HSE06 run on SrCrMn2F8 (100) (space group Cmmm), 3.5 Å thick film (remark: not the ground state) finished: total magnetic moment per atom = 1.17 μB per atom
AM05 run on Ru2Co5 (0001) (space group R-3m), 14.2 Å thick film finished: total magnetic moment per atom = 1.14 μB per atom
HSE06 run on MnAu3, thin (100)-oriented layer, around 8 angstroms thick, outermost gold swapped out for silver finished: total magnetic moment per atom = 1.12 μB per atom
r²SCAN run on Ru2CoNi3 (11-20) (space group P3m1), 6.5 Å thick film finished: total magnetic moment per atom = 0.79 μB per atom
optB86b-vdW run on VCuAl, thin (001)-oriented layer, around 8 angstroms thick, outermost copper swapped out for manganese finished: total magnetic moment per atom = 1.32 μB per atom
HSE06 run on NiTa2F12 (space group P-1), sheet, 1 layer finished: total magnetic moment per atom = 0.13 μB per atom
HSE12s run on Hf2ZrCo3 (110) (space group P4/mmm), 4.4 Å thick film finished: total magnetic moment per atom = 0.20 μB per atom
HISS run on Ru2Ni2Cu3 (11-20) (space group R3m), 3.9 Å thick film (remark: doubtful) finished: total magnetic moment per atom = 0.72 μB per atom
LDA run on Ti3Sn, thin (110)-oriented layer, around 10 angstroms thick, outermost tin swapped out for indium finished: total magnetic moment per atom = 0.07 μB per atom
r²SCAN run on CuRhCo12Pd2 (space group Imm2) finished: total magnetic moment per atom = 1.48 μB per atom
GGA-PBEsol run on TaRu3Co2Al4 (010) (space group Amm2), 4.2 Å thick film finished: total magnetic moment per atom = 0.16 μB per atom
optPBE-vdW run on Co2CrS4 (space group P-42m) finished: total magnetic moment per atom = 0.26 μB per atom
optB88-vdW run on FeCo8Ni3 (space group P-31m), (10-10) surface, 3.7 Å film finished: total magnetic moment per atom = 1.59 μB per atom
HSE06 run on ErCoSi2 (space group Cmcm) finished: total magnetic moment per atom = 0.77 μB per atom
GGA-PBEsol run on Pd4NiPt4 (space group I4/mmm) finished: total magnetic moment per atom = 0.28 μB per atom
r²SCAN run on ScFe4As2 (100) (space group P42/mnm), 6.9 Å thick film finished: total magnetic moment per atom = 1.64 μB per atom